Computed values

When the Y_Zr–V_O pair in monoclinic O₂Zr (ground-state configuration in each charge state) is calculated with hybrid DFT (HSE06) (remark: not checked against measurements), the charge-state -1 relaxation volume, Fermi level pinned to the valence band edge is 4.2 Å³, the charge-state -1 relaxation volume, Fermi level pinned to the conduction band edge is 4.8 Å³, the dE_f/dε_∥ ((001) biaxial strain, tension positive, charge state -1, E_F = E_VBM) is -93 meV/% and the dE_f/dε (uniaxial stress ∥ [100], tensile ε > 0, q = -1, E_F = E_VBM) is -53 meV/%.
When the Sc_Mg–Hᵢ pair in MgO (ground-state configuration in each charge state) is calculated with DFT (r2SCAN) (remark: not checked against measurements), the defect relaxation volume for q = 0 is 11.2 Å³, the biaxial strain coefficient of the formation energy, (001) plane, tensile strain positive, charge state q = 0 is -162 meV/%, the minimum ∂E_form/∂ε over orientations, uniaxial tension along [110] with lateral relaxation, charge state 0 is -77 meV/% and the strain derivative of the defect formation energy for uniaxial stress along [110] (tensile strain positive), charge state 0, maximum over defect orientations is -77 meV/%.
We ran hybrid DFT (HSE06) on the F_O–N_O pair in HfO₄Si [I4₁/amd, No. 141] (ground-state configuration in each charge state) (remark: the pair may not be bound; not checked against measurements) and found that its charge-state +2 relaxation volume, Fermi level pinned to the valence band edge is 3.8 Å³, its charge-state +2 relaxation volume, Fermi level pinned to the conduction band edge is 11.7 Å³, its dE_f/dε_∥ ((001) biaxial strain, tension positive, charge state +2, E_F = E_VBM) is -11 meV/%, its lowest slope of formation energy vs. tensile strain among defect orientations, uniaxial stress along [100], charge +2, Fermi level at the valence band maximum is -17 meV/% and its formation energy change per unit tensile strain under [100] uniaxial stress, highest value over orientations, q = +2, E_F at the valence band maximum is 6 meV/%.
We ran DD-r2SCAN on the V_Zn–V_Zn pair in SeZn (ground-state configuration in each charge state) (remark: the pair may not be bound; not checked against measurements) and found that its charge-state -3 relaxation volume, Fermi level pinned to the valence band edge is -19.2 Å³, its charge-state -3 relaxation volume, Fermi level pinned to the conduction band edge is -52.9 Å³, its minimum dE_f/dε over defect orientations for biaxial tensile strain in the (001) plane, q = -3, E_F at the VBM is 60 meV/%, its max. slope of formation energy vs. (001) biaxial tensile strain across orientational variants of the defect, q = -3, E_F = VBM is 78 meV/%, its lowest slope of formation energy vs. tensile strain among defect orientations, uniaxial stress along [110], charge -3, Fermi level at the valence band maximum is 21 meV/% and its formation energy change per unit tensile strain under [110] uniaxial stress, highest value over orientations, q = -3, E_F at the valence band maximum is 58 meV/%.
We ran hybrid DFT (HSE06) on the Mo_In–N_O pair in cubic In₂O₃ (ground-state configuration in each charge state) (remark: not checked against measurements) and found that its charge-state +2 relaxation volume, Fermi level pinned to the valence band edge is -1.5 Å³, its charge-state +2 relaxation volume, Fermi level pinned to the conduction band edge is 10.4 Å³, its minimum dE_f/dε over defect orientations for biaxial tensile strain in the (001) plane, q = +2, E_F at the VBM is -2 meV/%, its max. slope of formation energy vs. (001) biaxial tensile strain across orientational variants of the defect, q = +2, E_F = VBM is 27 meV/%, its lowest slope of formation energy vs. tensile strain among defect orientations, uniaxial stress along [110], charge +2, Fermi level at the valence band maximum is -29 meV/% and its formation energy change per unit tensile strain under [110] uniaxial stress, highest value over orientations, q = +2, E_F at the valence band maximum is 28 meV/%.
We ran DFT (r2SCAN) on the Zn_Al–Zr_Al pair in α-Al₂O₃ (ground-state configuration in each charge state) (remark: not checked against measurements) and found that its defect relaxation volume for q = 0 is 16.0 Å³, its biaxial strain coefficient of the formation energy, (001) plane, tensile strain positive, charge state q = 0 is -458 meV/% and its dE_f/dε (uniaxial stress ∥ [100], tensile ε > 0, q = 0) is -162 meV/%.
When Cᵢ in InP (most stable configuration on the diffusion path) is calculated with DFT-PBEsol (remark: a rival form or path lies close; the same calculation in r2SCAN missed its lab check), the charge-state +2 relaxation volume, Fermi level pinned to the valence band edge is 21.0 Å³ and the charge-state +2 relaxation volume, Fermi level pinned to the conduction band edge is 46.7 Å³.
When chlorine trapped by the silicon vacancy in Si₂Ta [P6₂22, No. 180] (Cl coordinated by 5 Ta and 7 Si) is calculated with DFT (r2SCAN) (remark: rough, from a coarse k-mesh), the relaxation volume ΔV_rel is 4.0 Å³.
We ran DFT (r2SCAN) on Be on C's site next to N on C's site in C [Fd-3m] (in its lowest form at each charge) and found that its defect relaxation volume for q = 0 is 3.3 Å³, its biaxial strain coefficient of the defect formation energy ((001) plane, tensile positive), lowest value over all orientations, charge state 0 is -211 meV/%, its upper bound over defect orientations of the formation energy change per unit tensile biaxial strain in the (001) plane, defect charge 0 is -142 meV/%, its minimum ∂E_form/∂ε over orientations, uniaxial tension along [110] with lateral relaxation, charge state 0 is -118 meV/% and its strain derivative of the defect formation energy for uniaxial stress along [110] (tensile strain positive), charge state 0, maximum over defect orientations is -48 meV/%.
When Sn on Co's site in Co [Fm-3m] is calculated with RPBE (remark: this method missed its lab check), the relaxation volume ΔV_rel is 9.0 Å³, the dE_f/dε for biaxial strain in the (111) plane, tension positive is -154 meV/% and the strain coefficient of the formation energy for uniaxial stress along [100], tension positive is -29 meV/%.
We ran DFT-PBEsol on the Cu_Zn–V_Zn pair in cubic SZn (most stable configuration on the diffusion path) (remark: not checked against measurements) and found that its charge-state -2 relaxation volume, Fermi level pinned to the valence band edge is -13.7 Å³ and its charge-state -2 relaxation volume, Fermi level pinned to the conduction band edge is -31.2 Å³.
We ran DFT (r2SCAN) on interstitial Co in cubic Y2O3 [Ia-3] (in the lowest form on its migration path) (remark: not checked against measurements) and found that its charge-state +1 relaxation volume, Fermi level pinned to the valence band edge is 4.3 Å³ and its charge-state +1 relaxation volume, Fermi level pinned to the conduction band edge is 8.6 Å³.
We ran r2SCAN (VASP) on hafnium on a gold site at a coherent twin boundary (CTB) on (111) in Au [Fm3̄m, No. 225] and found that its V_rel (far from the fault) is 2.3 Å³.
We ran DFT (r2SCAN) on Br migration by the interstitial mechanism in TiSi [Pnma] (at rest Br takes a site of Si and pushes that atom out, at the highest saddle for diffusion in three dimensions, Br next to 6 Ti and 4 Si, host Si displaced off the lattice sites) (remark: rough, from a coarse k-mesh) and found that its relaxation volume ΔV_rel is 32.6 Å³.
When phosphorus trapped by the zirconium vacancy in NZr [Fm3̄m, No. 225] (P coordinated by 1 N) is calculated with DFT (r2SCAN) (remark: rough, from a coarse k-mesh), the relaxation volume ΔV_rel is 6.8 Å³.
We ran hybrid DFT (HSE06) on the Cd_Ga–O_P pair in GaP (ground-state configuration in each charge state) (remark: not checked against measurements) and found that its charge-state -2 relaxation volume, Fermi level pinned to the valence band edge is -4.5 Å³, its charge-state -2 relaxation volume, Fermi level pinned to the conduction band edge is 1.8 Å³, its minimum dE_f/dε over defect orientations for biaxial tensile strain in the (001) plane, q = -2, E_F at the VBM is -25 meV/%, its max. slope of formation energy vs. (001) biaxial tensile strain across orientational variants of the defect, q = -2, E_F = VBM is 134 meV/%, its lowest slope of formation energy vs. tensile strain among defect orientations, uniaxial stress along [110], charge -2, Fermi level at the valence band maximum is -51 meV/% and its formation energy change per unit tensile strain under [110] uniaxial stress, highest value over orientations, q = -2, E_F at the valence band maximum is 65 meV/%.